Relaxed structures from a DFT study of these cases:
- an O vacancy with added 2 H near the interface of amorphous Al2O3 on β-Ga2O3(-201)
- an O vacancy near the interface of amorphous Al2O3 on β-Ga2O3(-201)

They can include metastable forms and reference structures, such as a clean host or a free molecule. Learned potentials proposed many of the starting structures, and made any amorphous part.

A periodic cell (Al48Ga60H2O161, charge +2), relaxed in r2SCAN:
271
Lattice="10.5862 0 0 0.3246 10.5813 0 0 0 25.3893" pbc="T T T"
Al 0.461 9.934 0.021
Ga 5.974 8.678 0.122
Ga 3.68 6.658 0.205
Ga 9.881 2.259 0.338
Ga 7.829 0.14 0.414
Ga 1.688 4.237 0.429
O 3.372 4.86 0.835
O 5.444 6.946 0.801
O 0.981 2.681 1.101
O 0.394 5.517 1.08
O 7.598 9.081 1.056
O 4.763 9.947 1.109
O 9.591 0.469 1.186
O 3.878 1.909 1.236
O 6.208 4.017 1.154
O 8.389 6.137 1.164
O 6.651 1.426 1.271
O 2.617 7.683 1.295
O 10.488 8.49 1.318
O 1.849 10.427 1.32
O 8.826 3.38 1.425
Ga 6.462 5.881 2.011
Ga 4.341 3.758 2.075
Ga 2.08 1.599 2.22
Ga 1.039 7.177 2.23
Ga 8.694 8.02 2.178
Ga 3.218 9.273 2.152
Ga 5.072 0.789 2.401
Ga 7.27 2.898 2.463
Ga 9.389 4.946 2.464
Ga 10.845 10.107 2.622
O 4.947 5.301 3.138
O 2.774 3.197 3.184
O 7.13 7.353 3.172
O 3.318 0.384 3.298
O 5.505 2.525 3.327
O 9.896 6.715 3.264
O 7.669 4.638 3.351
O 4.276 8.2 3.442
O 1.489 8.829 3.413
O 0.635 1.067 3.507
O 2.061 6.04 3.452
O 9.269 9.438 3.478
O 6.44 10.263 3.527
O 8.313 1.778 3.612
O 10.516 3.945 3.59
Ga 3.785 6.494 3.931
Ga 5.988 8.534 3.996
Ga 7.791 0.102 4.122
Ga 10.007 2.269 4.112
Ga 1.664 4.354 4.056
Ga 3.188 0.529 5.138
Ga 9.754 6.892 5.118
Ga 5.372 2.659 5.168
Ga 7.556 4.78 5.183
Ga 1.388 8.953 5.236
O 4.878 0.982 5.738
O 7.058 3.104 5.765
O 9.249 5.229 5.751
O 0.827 7.304 5.792
O 3.047 9.464 5.802
O 1.489 4.488 5.938
O 3.664 6.613 5.863
O 5.867 8.72 5.899
O 7.682 0.269 5.98
O 2.063 1.7 6.006
O 9.867 2.401 5.98
O 4.223 3.841 5.95
O 6.416 5.97 5.953
O 8.631 8.061 5.989
O 10.813 10.153 6.034
Ga 4.855 5.387 6.925
Ga 1.913 6.225 6.928
Ga 7.058 7.493 6.95
Ga 4.115 8.347 6.91
Ga 6.249 10.489 6.941
Ga 0.475 1.155 6.954
Ga 8.11 2.029 6.962
Ga 2.683 3.255 6.968
Ga 10.29 4.154 6.958
Ga 9.22 9.623 6.958
O 9.296 0.805 8.031
O 6.563 1.442 8.02
O 0.91 2.912 7.996
O 8.74 3.56 8.033
O 3.107 5.029 7.982
O 0.363 5.66 8.02
O 5.281 7.133 7.969
O 2.54 7.776 7.961
O 7.455 9.245 7.989
O 4.722 9.886 7.993
O 3.714 2.202 8.236
O 5.886 4.338 8.218
O 8.085 6.442 8.24
O 1.484 0.12 8.353
O 10.228 8.592 8.356
Ga 3.27 0.506 8.768
Ga 5.408 2.654 8.76
Ga 7.578 4.768 8.777
Ga 9.787 6.826 8.799
Ga 1.427 8.927 8.793
H 0.704 0.83 9.475
H 9.564 9.397 9.49
Ga 0.781 3.134 9.829
Ga 2.985 5.172 9.839
Ga 5.157 7.259 9.823
Ga 7.265 9.383 9.824
Ga 8.794 1.315 9.858
O 0.325 1.326 10.277
O 9.073 9.794 10.285
O 2.487 3.49 10.4
O 4.674 5.595 10.424
O 6.849 7.698 10.412
O 5.842 0.009 10.623
O 3.116 0.641 10.638
O 5.356 2.767 10.643
O 10.211 4.273 10.647
O 3.997 8.45 10.605
O 7.488 4.852 10.663
O 1.832 6.363 10.65
O 9.673 7.007 10.676
O 1.257 9.098 10.657
Ga 4.625 9.967 11.643
Ga 1.379 0.253 11.702
Ga 6.389 1.521 11.733
Ga 3.51 2.421 11.652
Ga 5.702 4.539 11.674
Ga 0.296 5.802 11.701
Ga 7.883 6.676 11.697
Ga 2.481 7.864 11.677
Ga 10.125 8.715 11.744
Ga 8.699 3.803 11.778
O 1.958 1.825 12.608
O 4.148 3.948 12.641
O 8.523 8.214 12.641
O 10.693 10.309 12.606
O 7.554 0.429 12.739
O 4.714 1.175 12.724
O 9.743 2.553 12.723
O 6.987 3.249 12.699
O 6.342 6.06 12.68
O 2.883 9.599 12.693
O 1.319 4.684 12.839
O 9.125 5.446 12.783
O 0.701 7.535 12.816
O 5.695 8.9 12.815
O 3.486 6.833 12.938
Ga 9.214 0.917 13.357
Ga 0.82 3.02 13.4
Ga 7.359 9.367 13.435
Ga 2.991 5.141 13.467
Ga 5.179 7.261 13.476
Al 4.66 1.203 14.549
Al 6.902 3.372 14.547
Al 2.803 9.716 14.48
Al 9.144 5.513 14.628
Al 0.583 7.636 14.657
O 6.308 1.742 14.946
O 4.465 10.136 14.927
O 8.572 3.871 15.016
O 1.299 0.256 15.121
O 0.2 5.962 15.115
O 9.082 0.983 15.171
O 0.726 2.917 15.207
O 5.681 4.527 15.187
O 2.183 8.226 15.193
O 3.518 2.311 15.349
O 2.891 5.044 15.265
O 8.009 6.691 15.305
O 5.34 7.373 15.311
O 7.267 9.506 15.255
O 9.985 8.758 15.399
Al 6.437 6.072 15.929
Al 1.845 1.716 16.017
Al 7.291 0.692 16.134
Al 4.064 3.892 16.11
Al 9.64 2.746 16.219
Al 5.559 9.057 16.181
Al 10.496 10.358 16.183
Al 8.46 8.301 16.448
Al 1.365 5.153 16.466
O 5.628 0.156 17.033
O 7.951 2.3 17.001
Al 2.344 8.312 17.022
O 0.105 1.385 17.11
O 10.474 4.175 17.182
O 8.716 10.221 17.238
O 1.488 6.78 17.341
O 6.747 8.093 17.339
O 3.956 9.06 17.26
O 2.649 4.164 17.428
O 6.944 5.244 17.386
O 1.038 9.479 17.444
O 2.599 1.041 17.545
O 5.095 3.515 17.654
O 9.305 7.184 17.701
Al 4.09 0.153 17.926
Al 6.975 3.399 18.091
Al 1.068 0.444 18.299
Al 8.218 5.925 18.375
Al 3.812 4.105 18.729
Al 0.318 7.398 18.704
Al 7.791 0.504 18.855
Al 10.218 4.083 18.924
O 8.465 4.23 18.98
O 6.632 1.893 19.147
Al 6.621 8.248 19.126
O 10.696 5.728 19.556
O 2.109 7.902 19.589
O 4.378 0.431 19.667
O 4.173 5.554 19.655
O 7.481 6.785 19.725
O 4.92 8.327 19.714
O 7.545 9.606 19.719
O 0.475 2.847 19.846
O 9.153 0.67 19.894
O 10.301 8.569 19.924
O 1.173 0.158 19.96
O 3.492 2.919 19.994
Al 3.604 7.164 20.12
Al 5.224 2.051 20.278
Al 1.946 3.048 20.819
Al 1.235 9.091 20.849
Al 4.414 9.701 20.8
Al 10.534 1.258 20.914
Al 9.063 9.579 20.884
O 5.819 3.706 20.955
Al 5.032 5.285 21.335
Al 0.327 5.801 21.309
Al 7.987 6.476 21.404
O 1.665 4.64 21.665
O 9.244 5.221 21.841
O 4.084 6.844 21.803
O 2.913 9.405 21.765
O 8.648 8.013 21.929
O 10.603 10.22 21.928
O 5.407 1.46 21.973
O 1.572 1.807 21.956
O 0.916 7.309 21.991
O 6.406 6.224 22.08
O 5.54 9.302 22.093
O 9.499 2.195 22.24
O 8.146 10.529 22.324
Al 6.161 0.053 22.75
Al 5.611 3.122 22.755
O 4.291 4.389 22.756
Al 5.482 7.625 22.83
Al 8.895 3.721 22.898
Al 9.261 0.634 23.217
Al 2.652 4.745 23.165
O 7.194 3.693 23.485
Al 3.103 9.394 23.556
Al 1.739 1.706 23.678
Al 0.981 7.359 23.727
Al 8.625 8.281 23.677
O 6.918 7.95 24
O 3.054 0.515 24.102
O 2.064 3.393 24.153
O 2.189 6.113 24.22
O 9.869 7.032 24.239
O 4.264 8.138 24.196
O 1.526 8.939 24.267
O 0.238 1.019 24.366
O 5.269 2.41 24.405
O 9.754 4.13 24.42
O 9.408 9.719 24.414
O 6.202 10.488 24.51
O 8.258 1.668 24.683
Al 4.486 0.967 25.136
Al 6.818 2.877 25.133
Al 9.581 5.652 25.292

A periodic cell (Al48Ga60H2O161, charge +4), relaxed in HSE06:
271
Lattice="10.5862 0 0 0.3246 10.5813 0 0 0 25.3893" pbc="T T T"
Al 0.467 9.934 0.021
Ga 5.978 8.683 0.117
Ga 3.687 6.656 0.195
Ga 9.885 2.259 0.343
Ga 7.839 0.144 0.419
Ga 1.695 4.237 0.415
O 3.375 4.859 0.824
O 5.449 6.95 0.788
O 7.601 9.086 1.049
O 0.991 2.682 1.087
O 6.218 4.013 1.138
O 0.405 5.517 1.073
O 4.767 9.946 1.106
O 9.595 0.471 1.185
O 3.885 1.907 1.229
O 8.401 6.136 1.162
O 6.651 1.428 1.26
O 2.628 7.675 1.29
O 10.489 8.492 1.32
O 1.849 10.427 1.32
O 8.842 3.38 1.435
Ga 6.467 5.884 1.987
Ga 4.345 3.756 2.054
Ga 3.221 9.273 2.126
Ga 2.079 1.6 2.211
Ga 1.044 7.173 2.203
Ga 8.699 8.027 2.169
Ga 5.072 0.793 2.381
Ga 7.268 2.908 2.44
Ga 9.387 4.95 2.454
Ga 10.847 10.109 2.618
O 4.955 5.299 3.113
O 2.778 3.199 3.17
O 7.133 7.355 3.155
O 3.318 0.382 3.29
O 5.509 2.525 3.319
O 7.673 4.639 3.348
O 9.906 6.716 3.26
O 4.273 8.204 3.448
O 1.499 8.822 3.388
O 0.625 1.081 3.493
O 2.062 6.048 3.459
O 9.261 9.452 3.466
O 6.431 10.273 3.527
O 8.296 1.795 3.605
O 10.512 3.959 3.597
Ga 3.796 6.487 3.896
Ga 1.665 4.354 4.025
Ga 5.993 8.537 3.96
Ga 7.783 0.122 4.094
Ga 9.989 2.281 4.079
Ga 3.216 0.5 5.119
Ga 9.787 6.868 5.101
Ga 5.392 2.65 5.152
Ga 7.567 4.764 5.171
Ga 1.434 8.912 5.193
O 4.885 0.982 5.744
O 7.061 3.104 5.789
O 9.253 5.228 5.759
O 3.692 6.589 5.847
O 0.846 7.296 5.817
O 3.06 9.45 5.826
O 1.498 4.471 5.926
O 5.887 8.715 5.888
O 10.846 10.121 5.938
O 7.691 0.283 5.965
O 2.095 1.67 6.001
O 9.854 2.394 5.965
O 4.246 3.814 5.972
O 6.446 5.95 5.978
O 8.662 8.032 5.985
Ga 0.488 1.135 6.828
Ga 9.243 9.614 6.832
Ga 2.692 3.238 6.949
Ga 10.285 4.151 6.938
Ga 4.876 5.368 6.915
Ga 1.94 6.173 6.887
Ga 7.077 7.488 6.933
Ga 4.173 8.323 6.866
Ga 6.255 10.498 6.924
Ga 8.104 2.041 7.011
O 9.389 0.711 7.925
O 6.571 1.435 8.043
O 0.892 2.896 7.956
O 3.109 5.004 7.979
O 0.364 5.68 8.041
O 5.308 7.134 7.967
O 2.643 7.674 7.969
O 7.476 9.267 7.951
O 4.71 9.889 8.013
O 8.751 3.559 8.053
O 3.675 2.185 8.246
O 5.89 4.336 8.242
O 8.106 6.485 8.252
O 1.403 0.064 8.368
O 10.29 8.68 8.377
Ga 5.379 2.645 8.732
Ga 7.59 4.8 8.746
Ga 1.554 8.805 8.743
Ga 3.203 0.498 8.757
Ga 9.8 6.9 8.789
Ga 10.067 0.011 9.453
Ga 0.692 3.207 9.731
Ga 7.193 9.486 9.729
Ga 2.963 5.205 9.821
Ga 5.129 7.283 9.807
O 2.378 3.551 10.39
O 4.636 5.633 10.447
O 6.795 7.817 10.4
O 0.128 1.504 10.474
O 1.022 9.351 10.53
O 8.893 10.003 10.484
O 3.053 0.63 10.648
O 5.22 2.758 10.609
O 7.496 4.984 10.627
O 3.925 8.453 10.633
O 5.811 0.07 10.657
O 10.158 4.303 10.67
O 1.822 6.443 10.669
O 9.683 7.077 10.688
H 10.201 1.829 11.273
H 8.584 10.514 11.29
Ga 3.447 2.473 11.584
Ga 7.831 6.744 11.624
Ga 4.608 9.972 11.638
Ga 5.7 4.537 11.666
Ga 0.283 5.812 11.687
Ga 1.417 0.249 11.764
Ga 6.226 1.577 11.833
Ga 8.646 3.944 11.846
Ga 2.546 7.789 11.814
Ga 10.13 8.677 11.826
O 7.02 3.187 12.405
O 7.583 0.429 12.639
O 1.94 1.851 12.607
O 9.734 2.522 12.614
O 4.13 3.944 12.629
O 10.65 10.35 12.612
O 6.348 6.073 12.66
O 8.497 8.23 12.66
O 2.829 9.555 12.716
O 4.626 1.165 12.753
O 1.305 4.713 12.848
O 9.138 5.518 12.797
O 0.746 7.585 12.847
O 5.666 8.911 12.834
O 3.519 6.793 13.03
Ga 9.184 0.951 13.433
Ga 0.798 3.049 13.381
Ga 7.327 9.389 13.441
Ga 2.993 5.098 13.509
Ga 5.221 7.247 13.512
Al 2.774 9.724 14.527
Al 4.611 1.237 14.57
Al 9.128 5.57 14.629
Al 0.578 7.673 14.728
O 6.28 1.72 14.922
O 4.429 10.16 14.938
O 8.647 3.908 14.995
O 1.268 0.281 15.121
O 10.767 6.004 15.13
O 9.035 1.035 15.215
O 0.711 2.907 15.179
Al 6.986 3.314 15.327
O 2.861 5.034 15.298
O 7.982 6.709 15.348
O 5.322 7.396 15.338
O 2.161 8.255 15.26
O 7.247 9.522 15.261
O 3.502 2.341 15.402
O 5.683 4.543 15.367
O 9.946 8.791 15.439
Al 1.832 1.72 16.02
Al 6.414 6.158 16.063
Al 7.182 0.641 16.162
Al 9.703 2.817 16.196
Al 4.033 3.921 16.197
Al 5.5 9.069 16.203
Al 10.438 10.398 16.242
Al 8.439 8.248 16.449
Al 1.373 5.203 16.504
O 7.732 2.528 16.825
O 5.572 0.156 17.033
O 0.047 1.442 17.126
Al 2.299 8.361 17.114
O 10.501 4.195 17.194
O 6.722 8.069 17.34
O 3.922 9.088 17.282
O 8.659 10.337 17.281
O 1.439 6.82 17.355
O 2.662 4.231 17.483
O 6.963 5.261 17.465
O 0.992 9.551 17.466
O 2.551 1.068 17.561
O 5.087 3.514 17.747
O 9.289 7.196 17.726
Al 4.04 0.17 17.945
Al 6.937 3.445 18.238
Al 1.015 0.51 18.341
Al 8.268 5.91 18.441
Al 0.302 7.392 18.742
Al 3.801 4.123 18.803
Al 7.784 0.447 18.945
Al 10.247 4.065 18.942
O 8.493 4.192 18.996
O 6.672 1.864 19.146
Al 6.618 8.212 19.155
O 2.118 7.923 19.549
O 10.663 5.724 19.568
O 4.38 0.439 19.667
O 4.167 5.581 19.681
O 4.919 8.331 19.716
O 0.496 2.818 19.833
O 7.492 6.764 19.759
O 7.553 9.555 19.754
O 9.174 0.644 19.917
O 10.31 8.563 19.946
O 1.18 0.158 19.98
O 3.481 2.91 20.026
Al 3.595 7.186 20.151
Al 5.221 2.048 20.273
Al 1.939 3.032 20.846
Al 4.426 9.707 20.807
O 5.825 3.716 20.895
Al 1.244 9.095 20.858
Al 9.083 9.548 20.936
Al 10.542 1.236 20.958
Al 5.035 5.295 21.34
Al 0.317 5.792 21.33
Al 7.988 6.466 21.448
O 1.656 4.63 21.662
O 4.091 6.851 21.819
O 2.924 9.39 21.756
O 9.242 5.207 21.852
O 10.614 10.201 21.949
O 5.441 1.463 21.954
O 1.555 1.794 21.972
O 0.936 7.297 21.982
O 8.668 7.996 21.953
O 6.402 6.222 22.098
O 5.547 9.309 22.092
O 9.499 2.18 22.246
O 8.158 10.513 22.334
Al 5.616 3.116 22.741
O 4.289 4.367 22.72
Al 6.172 0.052 22.757
Al 5.486 7.635 22.84
Al 8.897 3.704 22.912
Al 9.262 0.631 23.238
Al 2.659 4.741 23.155
O 7.192 3.679 23.467
Al 3.109 9.393 23.555
Al 1.737 1.704 23.694
Al 0.994 7.357 23.722
Al 8.634 8.281 23.698
O 6.924 7.959 23.998
O 3.055 0.514 24.095
O 2.067 3.395 24.142
O 2.204 6.111 24.207
O 9.883 7.03 24.238
O 4.271 8.144 24.194
O 1.533 8.936 24.264
O 0.237 1.017 24.374
O 5.267 2.407 24.387
O 9.749 4.126 24.425
O 9.414 9.72 24.424
O 6.199 10.491 24.506
O 8.262 1.669 24.684
Al 4.488 0.967 25.125
Al 6.813 2.864 25.117
Al 9.591 5.65 25.289

A periodic cell (Al48Ga60H2O161, charge +4), relaxed in HSE06:
271
Lattice="10.5862 0 0 0.3246 10.5813 0 0 0 25.3893" pbc="T T T"
Al 0.468 9.938 0.007
Ga 5.981 8.68 0.103
Ga 3.688 6.656 0.175
Ga 9.892 2.259 0.332
Ga 7.842 0.136 0.407
Ga 1.699 4.235 0.404
O 3.377 4.857 0.825
O 5.451 6.945 0.782
O 0.996 2.685 1.097
O 6.234 4.004 1.14
O 0.401 5.511 1.077
O 7.601 9.082 1.052
O 4.77 9.939 1.109
O 9.602 0.464 1.184
O 3.896 1.902 1.228
O 8.403 6.126 1.166
O 6.663 1.412 1.278
O 2.636 7.665 1.292
O 10.491 8.479 1.319
O 1.854 10.424 1.321
O 8.867 3.359 1.465
Ga 4.356 3.748 2.041
Ga 6.472 5.88 1.971
Ga 3.227 9.265 2.119
Ga 2.089 1.592 2.203
Ga 1.048 7.165 2.196
Ga 8.703 8.013 2.157
Ga 5.082 0.782 2.375
Ga 7.28 2.892 2.441
Ga 9.403 4.936 2.453
Ga 10.856 10.1 2.607
O 4.966 5.289 3.107
O 2.798 3.182 3.171
O 7.138 7.342 3.154
O 3.325 0.381 3.294
O 5.526 2.517 3.328
O 9.909 6.694 3.269
O 7.691 4.62 3.361
O 4.276 8.196 3.447
O 1.504 8.814 3.384
O 0.632 1.071 3.505
O 2.067 6.036 3.456
O 9.274 9.43 3.464
O 6.432 10.262 3.534
O 8.298 1.787 3.645
O 10.52 3.955 3.632
Ga 3.802 6.479 3.876
Ga 5.996 8.525 3.95
Ga 1.686 4.338 4.007
Ga 7.794 0.095 4.073
Ga 9.999 2.27 4.087
Ga 3.218 0.5 5.122
Ga 9.795 6.84 5.106
Ga 5.404 2.634 5.156
Ga 7.581 4.749 5.174
Ga 1.431 8.914 5.188
O 4.892 0.969 5.754
O 7.074 3.096 5.828
O 9.259 5.199 5.807
O 3.7 6.575 5.837
O 0.856 7.287 5.802
O 3.065 9.442 5.813
O 1.533 4.451 5.922
O 5.889 8.7 5.884
O 10.844 10.122 5.944
O 7.702 0.235 5.956
O 2.103 1.671 6.034
O 9.847 2.409 6.004
O 4.258 3.796 5.973
O 6.457 5.926 5.987
O 8.667 7.999 5.994
Ga 0.507 1.116 6.868
Ga 8.094 1.921 6.919
Ga 10.418 4.157 6.88
Ga 4.87 5.359 6.901
Ga 1.962 6.181 6.881
Ga 7.07 7.481 6.931
Ga 4.169 8.315 6.861
Ga 9.263 9.568 6.856
Ga 6.244 10.461 6.933
Ga 2.731 3.22 6.986
O 9.397 0.716 7.933
O 6.594 1.405 8.031
O 0.861 2.899 8.021
O 3.107 4.982 7.975
O 0.365 5.683 8.001
O 5.313 7.116 7.964
O 2.652 7.658 7.957
O 7.478 9.245 7.959
O 4.715 9.867 8.014
O 8.659 3.546 8.171
O 5.862 4.306 8.239
O 1.444 0.007 8.335
O 3.714 2.163 8.277
O 8.1 6.461 8.257
O 10.289 8.653 8.361
Ga 3.217 0.473 8.786
Ga 5.421 2.601 8.775
Ga 7.455 4.887 8.842
Ga 9.804 6.877 8.786
Ga 1.553 8.767 8.759
H 9.127 3.216 8.944
Ga 10.108 0.043 9.479
Ga 2.965 5.188 9.821
Ga 5.116 7.305 9.806
Ga 7.205 9.467 9.752
Ga 0.784 3.028 9.886
O 2.468 3.515 10.414
O 4.652 5.632 10.413
O 6.811 7.773 10.387
O 0.269 1.365 10.48
O 1.056 9.237 10.54
O 8.919 9.983 10.464
O 10.154 4.227 10.635
O 1.818 6.421 10.637
O 3.913 8.469 10.601
O 5.813 0.063 10.659
O 3.094 0.662 10.663
O 5.402 2.782 10.663
O 7.477 4.872 10.703
O 9.665 7.029 10.678
H 8.627 10.52 11.256
Ga 4.585 9.979 11.641
Ga 1.354 0.334 11.736
Ga 3.463 2.456 11.68
Ga 5.675 4.583 11.682
Ga 0.287 5.787 11.658
Ga 7.842 6.753 11.681
Ga 2.493 7.838 11.775
Ga 10.146 8.661 11.819
Ga 6.236 1.566 11.894
Ga 8.693 3.92 11.929
O 7.608 0.463 12.605
O 4.136 3.974 12.629
O 8.499 8.259 12.638
O 10.667 10.301 12.629
O 1.95 1.87 12.662
O 6.987 3.263 12.722
O 6.332 6.105 12.662
O 2.815 9.594 12.679
O 4.631 1.189 12.786
O 9.708 2.592 12.753
O 1.31 4.707 12.815
O 9.134 5.537 12.802
O 0.742 7.553 12.832
O 5.681 8.928 12.803
O 3.511 6.822 12.97
Ga 9.242 0.947 13.397
Ga 0.793 3.063 13.425
Ga 7.338 9.416 13.438
Ga 2.979 5.14 13.495
Ga 5.191 7.292 13.511
Al 2.756 9.734 14.494
Al 4.625 1.197 14.64
Al 6.904 3.384 14.621
Al 9.136 5.571 14.663
Al 0.582 7.66 14.724
O 6.299 1.733 14.886
O 4.421 10.122 14.91
O 8.58 3.922 14.988
O 1.26 0.286 15.112
O 0.196 5.985 15.119
O 9.046 0.99 15.178
O 0.697 2.934 15.217
O 5.674 4.546 15.207
O 2.17 8.253 15.23
O 7.244 9.555 15.24
O 2.865 5.038 15.277
O 7.986 6.73 15.318
O 5.335 7.394 15.329
O 3.494 2.326 15.392
O 9.958 8.779 15.418
Al 1.804 1.729 16.034
Al 6.426 6.096 15.956
Al 7.256 0.726 16.147
Al 9.624 2.794 16.231
Al 4.04 3.909 16.152
Al 5.523 9.082 16.199
Al 10.463 10.384 16.207
Al 1.359 5.178 16.5
Al 8.435 8.322 16.475
O 7.889 2.385 16.911
O 5.557 0.217 16.968
O 0.064 1.416 17.112
Al 2.32 8.349 17.087
O 10.469 4.2 17.19
O 1.447 6.813 17.337
O 6.731 8.145 17.346
O 3.938 9.092 17.274
O 8.671 10.27 17.252
O 6.933 5.273 17.402
O 1.007 9.525 17.448
O 2.653 4.215 17.454
O 2.555 1.062 17.554
O 5.086 3.539 17.67
O 9.281 7.203 17.71
Al 4.053 0.184 17.93
Al 6.959 3.421 18.092
Al 1.024 0.481 18.319
Al 8.216 5.931 18.393
Al 0.293 7.398 18.716
Al 3.813 4.13 18.759
Al 7.784 0.491 18.899
Al 10.209 4.088 18.935
O 8.457 4.229 18.965
O 6.641 1.893 19.12
Al 6.616 8.251 19.144
O 2.119 7.925 19.549
O 10.669 5.736 19.56
O 4.381 0.445 19.658
O 4.17 5.577 19.669
O 7.476 6.788 19.734
O 4.917 8.341 19.717
O 7.546 9.6 19.741
O 0.47 2.845 19.836
O 9.16 0.665 19.904
O 10.308 8.576 19.926
O 1.171 0.169 19.967
O 3.486 2.925 19.994
Al 3.6 7.185 20.134
Al 5.228 2.061 20.267
Al 1.938 3.048 20.813
Al 1.241 9.102 20.838
Al 4.418 9.716 20.796
Al 10.535 1.257 20.932
O 5.812 3.714 20.934
Al 9.074 9.57 20.901
Al 5.029 5.295 21.336
Al 0.319 5.801 21.313
Al 7.985 6.473 21.413
O 1.658 4.639 21.653
O 2.916 9.403 21.75
O 9.241 5.215 21.844
O 4.086 6.854 21.809
O 8.663 8.003 21.926
O 10.607 10.217 21.934
O 5.431 1.463 21.956
O 1.561 1.811 21.95
O 0.929 7.303 21.979
O 6.403 6.228 22.081
O 5.531 9.315 22.095
O 9.497 2.189 22.247
O 8.154 10.511 22.339
Al 6.166 0.055 22.748
Al 5.61 3.125 22.735
O 4.289 4.387 22.743
Al 5.485 7.634 22.821
Al 8.894 3.716 22.902
Al 2.651 4.745 23.145
Al 9.266 0.632 23.218
O 7.192 3.682 23.47
Al 3.11 9.393 23.541
Al 1.738 1.706 23.668
Al 0.989 7.361 23.713
Al 8.632 8.292 23.665
O 6.925 7.964 23.986
O 3.053 0.516 24.09
O 2.06 3.396 24.136
O 2.192 6.108 24.211
O 9.878 7.037 24.233
O 4.269 8.14 24.191
O 1.536 8.937 24.262
O 0.242 1.022 24.368
O 5.268 2.41 24.39
O 9.739 4.125 24.431
O 9.416 9.722 24.419
O 6.201 10.493 24.507
O 8.263 1.673 24.694
Al 4.487 0.969 25.113
Al 6.819 2.866 25.103
Al 9.591 5.658 25.282
